Task: estimate the r2SCAN+rVV10 result for Cd-doped wurtzite ZnS with Cd on 16.7% of cation sites (no applied stress, one SQS realization with cell contents Zn40Cd8S48) (remark: not checked against measurements).
Answer: ε⊥(0) relative to c at fixed strain 8.33, static dielectric constant parallel to c at constant strain, ε∥^S 8.82, high-frequency relative permittivity ε∞ perpendicular to c 5.42 and high-frequency dielectric constant parallel to the c axis 5.53

Q: What does DFT (LDA) give for wurtzite GaN with Sr on 8.33% of the cation sites and Hf on 8.33% of the cation sites (stress-free, one quasi-random Ga40Sr4Hf4N48 cell) (remark: not checked against measurements)?
A: The ε⊥(0) relative to c at fixed strain is 11.00 and the static dielectric constant parallel to c at constant strain, ε∥^S is 12.88.